Compound & Symmetry & Case & Method & Result \\
\hline
Hf4CN3 & Pmmm & - & PBEsol & lowest ω_opt(Γ) (< 0 if imaginary) 109.3 1/cm; total EPC strength λ 0.561; electron mean free path at room temperature 7.495 nm \\
SrCaNCl & R3m & - & r2SCAN & lowest ω_opt(Γ) (< 0 if imaginary) 117.5 1/cm; average ε∞ 4.313; n∞ (orientational average) 2.077 \\
FeRhCo4 & Amm2 & - & PBEsol & lowest ω_opt(Γ) (< 0 if imaginary) 130.5 1/cm \\
KAgSiF6 & P312 & fixed RbAgSiF6 cell & r2SCAN & lowest ω_opt(Γ) (< 0 if imaginary) 17.35 1/cm; average ε∞ 1.864; n∞ (orientational average) 1.365; birefringence n∥ − n⊥ relative to the optic axis -0.048 \\